First-principles data

We ran r2SCAN+rVV10 on Rb$_6$OTe$_2$ [No. 164] and found that its magnetic moment is 0.00 μB per atom.

When Pb$_3$Zr$_2$TiO$_9$ [No. 156] is calculated with hybrid DFT (HSE06), the magnetic moment is 0.00 μB per atom.

We ran DFT (PBE) on LiTe$_2$ [No. 205] and found that its magnetic moment is 0.00 μB per atom.

When BaMgSb$_2$ [No. 139] is calculated with r2SCAN+rVV10, the magnetic moment is 0.00 μB per atom.

When Li$_2$ZnMo$_2$N$_4$ [No. 186] is calculated with DFT (r2SCAN), the magnetic moment is 0.00 μB per atom.

When RbMgPS$_4$ [No. 23] is calculated with r2SCAN+rVV10, the magnetic moment is 0.00 μB per atom.

When Ca2Pb(TeO3)3 [P21/c] is calculated with r2SCAN+rVV10, the magnetic moment is 0.00 μB per atom.

When Th$_3$C$_2$Te [No. 164] is calculated with DFT (PBEsol), the magnetic moment is 0.00 μB per atom.

We ran DFT (r2SCAN) on Na$_2$CoS$_2$ [No. 72] and found that its magnetic moment is 0.00 μB per atom.

When YAs$_2$P$_3$ [No. 11] is calculated with DFT (r2SCAN), the magnetic moment is 0.00 μB per atom.

We ran DFT (r2SCAN) on Re$_3$H [No. 182] and found that its magnetic moment is 0.00 μB per atom.

When CsK$_3$Bi$_3$ [No. 176] is calculated with DFT (r2SCAN), the magnetic moment is 0.00 μB per atom.